Calculated properties

According to LDA, ZrCd (space group P4/nmm) has a DOS within ~0.4 eV of E$_F$ of 0.734 states/eV per atom. At the r²SCAN+rVV10+SOC level, the $\mathrm{O_{N}}$ defect (site 2 of 2) in Ta$_2$CN (space group P$\bar{6}$m2) (doped with 25% oxygen) shows a DOS within ~0.4 eV of E$_F$ of 0.375 states/eV per atom. At the HSE06 level, V6CrOs3Ru2 (space group Immm) shows a DOS within ~0.4 eV of E$_F$ of 0.819 states/eV per atom and an excess enthalpy over a mechanical mixture of Immm V$_6$CrRu$_5$ and Immm V$_6$CrOs$_5$ of -10.96 meV/atom. At the BEEF-vdW level, Ag$_3$Ga$_2$Al$_6$ (space group R$\bar{3}$m) (remark: doubtful) shows a DOS within ~0.4 eV of E$_F$ of 0.331 states/eV per atom. According to PBEsol, the neutral $\mathrm{Ru_{Ta}}$ defect in TaRuRh$_2$ (space group P4/mmm) (32 atoms per supercell) has a DOS within ~0.4 eV of E$_F$ of 0.795 states/eV per atom. At the HISS level, the neutral $\mathrm{V_{Sr}}$ defect in Sr$_2$ZnGa$_4$Al$_3$ (space group P$\bar{4}$m2) (30 atoms per supercell) shows a DOS within ~0.4 eV of E$_F$ of 0.261 states/eV per atom. According to optB86b-vdW, TiPt$_8$ (space group I4/mmm) has a DOS within ~0.4 eV of E$_F$ of 0.843 states/eV per atom. According to optB88-vdW, Ni substituting for V in A15 V3Si (space group Pm-3n) (1 in 24) has a DOS within ~0.4 eV of E$_F$ of 1.106 states/eV per atom. According to r²SCAN, TiMoGe$_4$ (space group C2/m) has a DOS within ~0.4 eV of E$_F$ of 0.359 states/eV per atom. At the HSE06 level, Au$_6$Ag$_5$Cu (space group Immm) shows a DOS within ~0.4 eV of E$_F$ of 0.230 states/eV per atom. According to PBEsol, the $\mathrm{Bi_{Sb}}$ defect (5-fold site) in Sr$_2$MgPd$_4$Sb$_3$ (space group P$\bar{4}$m2) (doped with 6.67% bismuth) has a DOS within ~0.4 eV of E$_F$ of 0.431 states/eV per atom. According to vdW-DF-cx, CrIr$_2$Rh (space group I$\bar{4}$m2) has a DOS within ~0.4 eV of E$_F$ of 0.995 states/eV per atom, a degree of spin polarisation around E$_F$ of 19.35 % and a largest single-site spin moment (m$_{max}$) of 1.469 Bohr magnetons. At the MS2 level, RuCuAl$_4$ (space group P4/mmm) ((001) biaxial strain, ε$_∥$ = +0.75%) shows a DOS within ~0.4 eV of E$_F$ of 0.479 states/eV per atom. According to r²SCAN, a neutral Co vacancy (site 3 of 4) in TiTa2NbCo8 (space group Pmm2) (24-atom cell) (remark: doubtful) has a DOS within ~0.4 eV of E$_F$ of 1.155 states/eV per atom, a degree of spin polarisation around E$_F$ of -10.25 %, a net spin magnetisation per cell of 21.51 Bohr magnetons and a largest single-site spin moment (m$_{max}$) of 1.634 Bohr magnetons. At the SG4 level, Sn substituting for Ga in TaNiGa (space group P31m) (1 in 9) shows a DOS within ~0.4 eV of E$_F$ of 0.618 states/eV per atom. At the r²SCAN-L level, Ca2PdZn3Al4 (space group P-4m2) shows a DOS within ~0.4 eV of E$_F$ of 0.454 states/eV per atom. At the PBEsol level, the $\mathrm{W_{Ti}}$ defect (4-fold site) in Ti$_3$Si$_2$ (space group P4/mbm) (substitution level 1/18) shows a DOS within ~0.4 eV of E$_F$ of 0.700 states/eV per atom. At the HSE06 level, the neutral $\mathrm{Y_{i}}$ defect in Y$_8$GeP$_3$Te$_4$ (space group R$\bar{3}$m) (32 atoms per supercell) shows a DOS within ~0.4 eV of E$_F$ of 0.350 states/eV per atom. According to r²SCAN+SOC, the neutral $\mathrm{H_{i}}$ defect in Ru$_5$Si$_3$ (space group P6$_3$/mcm) (32 atoms per supercell) has a DOS within ~0.4 eV of E$_F$ of 0.657 states/eV per atom. At the PBEsol level, TiVFeCo (space group F$\bar{4}$3m) shows a DOS within ~0.4 eV of E$_F$ of 1.087 states/eV per atom, a degree of spin polarisation around E$_F$ of 37.88 % and a largest single-site spin moment (m$_{max}$) of 1.040 Bohr magnetons. According to r²SCAN, Zr substituting for Y in YPdSn (space group P-62m) (16.7% Zr) has a DOS within ~0.4 eV of E$_F$ of 0.347 states/eV per atom. At the r²SCAN+SOC level, ordered Ta$_{0.1875}$Nb$_{0.8125}$ (space group Amm2) shows a DOS within ~0.4 eV of E$_F$ of 1.355 states/eV per atom. According to HISS, In5S7 (space group C2/m) has a DOS within ~0.4 eV of E$_F$ of 0.102 states/eV per atom. At the LDA level, the $\mathrm{Os_{Fe}}$ defect in TiFeO$_4$ (space group I$\bar{4}$m2) (substitution level 1/5) (remark: doubtful) shows a DOS within ~0.4 eV of E$_F$ of 0.503 states/eV per atom, a degree of spin polarisation around E$_F$ of -54.74 %, a net spin magnetisation per cell of 12.17 Bohr magnetons and a largest single-site spin moment (m$_{max}$) of 2.819 Bohr magnetons.